Task: estimate the DFT-LDA result for ordered GeSe$_{0.75}$S$_{0.25}$ (R3m, no. 160) (remark: doubtful: it includes the strain energy of another functional's geometry).
Answer: energy of mixing ΔE$_{mix}$ (reference states: GeS and GeSe, both in space group R3m) 4.090 meV atom⁻¹